NaBa₂Sm₃Ag₂O₁₀ (Amm2) by DFT (r2SCAN) → volume 14.6 A^3/atom
Mg₂NiO₃ (C2/m) by r2SCAN+U → volume 9.2 A^3/atom
Sc₃CrC₃ (Cmcm) by DFT (r2SCAN) → volume 13.4 A^3/atom
CaFe4B4 (P42/n) by DFT (r2SCAN) → volume 10.6 A^3/atom
RbCa₃Ge₄ (Pmmn) by DFT (r2SCAN) → volume 27.2 A^3/atom
Mg₁₄CdZnO₁₆ (P4/mmm) by DFT (r2SCAN) → volume 9.6 A^3/atom
Zn₃W₂TeO₁₂ (P2/c) by hybrid DFT (HSE06) → volume 11.1 A^3/atom
Na₃Y₃HgO₇ (R3) by hybrid DFT (HSE06) → volume 13.4 A^3/atom
LiNb14O15 (Pmmm) by DFT (r2SCAN) → volume 12.4 A^3/atom
NaCu₄Cd₂Ga₅ (P4/mbm) by DFT (r2SCAN) → volume 16.1 A^3/atom
RbCuSe (Cmcm) by r2SCAN+rVV10 → volume 31.8 A^3/atom
Ti₁₂Mo₄N₁₅ (P-3m1) by DFT (r2SCAN) → volume 9.8 A^3/atom
RbAgZrTeSe2 (Cmcm) by r2SCAN+rVV10 → volume 28.6 A^3/atom
Sc(O₂)(OH)·3H₂O (Cm) by r2SCAN+rVV10 → volume 8.2 A^3/atom
Ni(HCO₃)₂ (Pbca) by r2SCAN+U → volume 9.7 A^3/atom
Hf₆Pd₄Pt₄Al₃Sn₃ (P-4m2) by DFT (r2SCAN) → volume 19.1 A^3/atom